First-principles data

O dangling bond (backed by three Hf) with F in place of the O near the interface of amorphous HfO2 on monolayer WS2, 1.5 Å into the amorphous HfO2 from interface 2 | r2SCAN+rVV10 (remark: one site in one model; not checked against measurements) | passivation reaction energy (negative if exothermic) exchanging atoms with F2 molecules and O2 molecules (Fermi level at mid-gap of monolayer WS2) -2.34 eV